## Zr₂TcCu in Fm3̄m, no. 225
r2SCAN results
energy of formation: -0.29 eV per atom

## Cu₂CdSiSe₄ in Pmn2₁, no. 31
r2SCAN results
energy of formation: -0.48 eV per atom

## Er₂Mn₂O₇ in Fd3̄m, no. 227
r2SCAN results
energy of formation: -2.99 eV per atom

## Sc₅HfC₄ in C2/m, no. 12
r2SCAN+rVV10 results
energy of formation: -0.70 eV per atom

## RbSmS₂ in R3̄m, no. 166
r2SCAN+rVV10 results
energy of formation: -2.16 eV per atom

## Co₆Pd₅ in P1̄, no. 2, non-spin-polarized
r2SCAN results
energy of formation: 0.49 eV per atom

## trirutile NiTa₂O₆
r2SCAN results
energy of formation: -2.69 eV per atom

## La₁₅Mo₈SbO₄₈ in Cm, no. 8
HSE06 results
energy of formation: -2.85 eV per atom

## Ir₁₆Si₁₅P in Cm, no. 8
r2SCAN results
energy of formation: -0.72 eV per atom

## Ba₁₆CoSc₇Mo₈O₄₈ in Fmmm, no. 69
r2SCAN+U results
energy of formation: -3.04 eV per atom

## Co₅O₈ in F4̄3m, no. 216
r2SCAN results
energy of formation: -1.22 eV per atom

## Ca2CdZnS4 in I-42m
r2SCAN results
energy of formation: -1.47 eV per atom

## Te2SeO7 in Pmn21
HSE06+D3 results
energy of formation: -0.83 eV per atom

## Cu₂GeSe₂S in Imm2, no. 44
r2SCAN+rVV10 results
energy of formation: -0.31 eV per atom

## CaCd₂ in Imma, no. 74
r2SCAN results
energy of formation: -0.37 eV per atom

## YScBiO in P4/nmm, no. 129
r2SCAN+rVV10 results
energy of formation: -1.94 eV per atom

## Ag16Ge7O20(PO4) in P1
HSE06 results
energy of formation: -0.93 eV per atom

## MgC₂Se₂O₆F₆ in R3̄, no. 148
HSE06+D3 results
energy of formation: -1.35 eV per atom

## TaNbW in Fmm2, no. 42
PBEsol results
energy of formation: -0.03 eV per atom

## SmPdGa₃ in I4̄m2, no. 119
r2SCAN+rVV10 results
energy of formation: -0.76 eV per atom

## Zn₈Te₇S in F4̄3m, no. 216
r2SCAN results
energy of formation: -0.59 eV per atom

## La8Hf15NbIr16 in P-4m2
r2SCAN results
energy of formation: -0.89 eV per atom

## AgIn₅S₈ in F4̄3m, no. 216
r2SCAN results
energy of formation: -0.72 eV per atom

## VMnFe4Si2 in P4/mmm
r2SCAN results
energy of formation: -0.27 eV per atom

## SrMg₈Hg₇Zn₁₆S₃₂ in P4̄2m, no. 111
r2SCANh results
energy of formation: -1.03 eV per atom

## SrTiSi₂O₇ in Cmcm, no. 63
HSE06 results
energy of formation: -3.09 eV per atom

## PbMgF₆ in R3̄, no. 148
r2SCAN results
energy of formation: -2.76 eV per atom

## CaNi3ZnAl in P-6m2
r2SCAN results
energy of formation: -0.35 eV per atom

## Be₂Ge₂AsP₃ in C2, no. 5
r2SCAN+rVV10 results
energy of formation: -0.31 eV per atom

## Cr₅Al₈ in R3m, no. 160
r2SCAN results
energy of formation: -0.05 eV per atom
observed: formation enthalpy -197 kJ/mol (γ2)

## ScF₃ in Pm3̄m, no. 221
r2SCAN+rVV10 results
energy of formation: -4.27 eV per atom
observed: formation enthalpy -389.4 kcal/mol (298 K)

## Ge3Te2Se in P-3m1
HSE06+D3 results
energy of formation: -0.10 eV per atom